Computed values

Q: What does rev-vdW-DF2 give for atomic Si adsorbed on Co/Si-terminated CoSi(100) (remark: this method missed its lab check)?
A: The ΔEf [SiH4(g)/H2(g) reference] is -0.31 eV.

Task: estimate the PBE0-D3(BJ)//ωB97X-D3(BJ) result for gaseous AlMe(NMe2) (name: (dimethylamido)(methyl)aluminium) (remark: not checked against measurements).
Answer: vertical ionisation energy (VIE) 7.20 eV, ionization energy (adiabatic) 6.32 eV, EA_vert 0.57 eV, EA (adiabatic) 0.90 eV and vertical detachment energy of the anion 1.14 eV

Task: estimate the r2SCAN-D4//ωB97X-D3(BJ) result for the gas-phase ion-pair formation e⁻ + Si(OH)(OEt)3 → Si(OH)(OEt)2⁺ + OEt⁻ + e⁻ (remark: not checked against measurements).
Answer: 0 K thermochemical limit for the reaction 9.62 eV

Q: What does HSE06 on r2SCAN geometries give for an O atom (neighbours Ga at 1.81 Å (which has 3 O), Zn at 1.91 Å (4 O), In at 2.08 Å (5 O); 3.01 Å from the defect) at an O vacancy (charge +1; the missing O was bonded to 1 In and 2 Ga; nearest metals In at 1.8 Å, Ga at 1.8 Å, Ga at 2.8 Å, Ga at 3.2 Å and Zn at 3.6 Å) in InGaZnO4 (amorphous, low density, 4.75 g/cm³) (remark: not checked against measurements; a learned potential made the glass; this form is never the stable one in HSE06)?
A: The isotropic component of the ¹⁷O hyperfine tensor is -37.8 MHz, the oxygen-17 principal hyperfine parameter A of smallest magnitude is -28.0 MHz, the ¹⁷O hyperfine coupling Ayy (intermediate-magnitude principal value) is -28.1 MHz and the principal ¹⁷O HFCC (largest in magnitude) is -57.2 MHz.

Q: What does r2SCAN+rVV10 give for a C atom (bonded to H, O and 2 C) of intact adsorbed iPrOH on a-HfO2 (6.7 OH/nm²) (surface coverage 0.84 nm⁻²) (remark: one small patch, and a learned potential made the glass)?
A: The d(C–H) is 1.10 Å, the d(C–O) is 1.45 Å, the C-C bond distance is 1.51 Å and the z coordinate relative to the highest non-hydrogen atom of the slab without adsorbate is -1.1 Å.

Task: estimate the r2SCAN+rVV10 result for a free-standing (100) film of 4 cation layers cut from body-centred tetragonal (P42/mnm) AlN (indexed on a 5.3 × 5.3 × 3.1 Å cell, bare) (remark: not checked against measurements).
Answer: mean bond distance from surface N to its 3 nearest-neighbor cations 1.79 Å, mean Bader charge of 3-coordinate nitrogen at the surface -2.35 e, mean bond distance from surface N to its 4 nearest-neighbor cations 1.88 Å and mean Bader charge of 4-coordinate nitrogen at the surface -2.42 e

Q: What does PBEsol on r2SCAN+rVV10 geometries give for (Al, H) co-doped rutile TiO2 (1 Ti-site Al and 1 interstitial H in 8 f.u.) (lowest-energy configuration found, (110) film epitaxially strained to MoO2, space group P1, axes of the ideal rutile cell with a ≤ b) (remark: this method missed its lab check)?
A: The optical relative permittivity parallel to a is 5.74, the bb component of the electronic dielectric tensor is 5.89 and the ε^∞_cc is 7.19.

Task: estimate the PBEsol ΔSCF on r2SCAN geometries result for fluorine substituting for oxygen paired with germanium substituting for zirconium in monoclinic ZrO2 [P2_1/c, #14] (charge +1, on the O site with 3 Zr at 2.05 to 2.16 Å, atom: Zr with 6 O at 2.04 to 2.25 Å and 1 F at 2.20 Å, 2.2 Å from the defect) (remark: such values missed their lab check, which had only other elements).
Answer: ΔEB(Zr 3d) relative to the perfect crystal 0.40 eV